Computed values

WSeTe (P-6m2) (+1.5% biaxial strain in the (0001) plane, other dimensions held) was studied in r2SCAN+D3(BJ), where its hole mass (harmonic mean over directions) equals 0.602 m_e, its energy relative to the unstrained cell equals 6.512 meV/atom and its mean in-plane stress, positive in tension equals 2.909 GPa. orthorhombic ordered SrHf₀.₅Ti₀.₅O₃ (Amm2) (biaxially strained by +1.5% in the (001) plane, cell otherwise fixed) was studied in vdW-DF-cx (remark: doubtful), where its hole mass (harmonic mean over directions) equals 1.394 m_e. Within DFT-PBEsol, rhombohedral ordered Cd₀.₇₅Zn₀.₂₅S₀.₅Se₀.₅ (R3m) is found to have a hole mass (harmonic mean over directions) of 0.213 m_e. Within DFT-PBEsol, Ba3SrZr2O8 (Amm2) (-1.5% uniaxial strain along [001]) (remark: doubtful) is found to have a hole mass (harmonic mean over directions) of 1.737 m_e. hexagonal ordered W₀.₅Mo₀.₅Se₂ (P6̄m2) (biaxially strained by -1% in the (0001) plane) was studied in DFT (LDA), where its hole mass (harmonic mean over directions) equals 0.922 m_e. hexagonal AlB₅N₆ (P6̄2m) (-1.5% axial strain in the [11̄00] direction) was studied in rev-vdW-DF2, where its hole mass (harmonic mean over directions) equals 1.034 m_e, its energy relative to the unstrained cell equals 4.559 meV/atom and its uniaxial stress, positive in tension equals -10.13 GPa. Within DFT-PBEsol, rhombohedral ordered ScIn₀.₅Ga₀.₅Se₃ (R3) (remark: doubtful: the gap is so narrow that the bands may be inverted) is found to have a hole mass (harmonic mean over directions) of 0.670 m_e. monoclinic PbAu₂S₃ (Cc) (+1% axial strain in the [010] direction) was studied in DFT-PBE, where its hole mass (harmonic mean over directions) equals 0.379 m_e. Within DFT (LDA), rhombohedral cesium trichlorogermanate (R3m) is found to have a hole mass (harmonic mean over directions) of 0.036 m_e. Within DFT-PBE, monoclinic ordered ZrS₁.₂₅Se₀.₇₅ (Pm) is found to have a hole mass (harmonic mean over directions) of 0.383 m_e. Within DFT-PBE, monoclinic Al₂Ga₄P₅As (Cm) (biaxially strained by +2% in the (001) plane, cell otherwise fixed) is found to have a hole mass (harmonic mean over directions) of 0.271 m_e. Within DFT (LDA), tetragonal ordered K₀.₂₅Li₀.₇₅H₂N (I4̄) (remark: doubtful) is found to have a hole mass (harmonic mean over directions) of 5.046 m_e.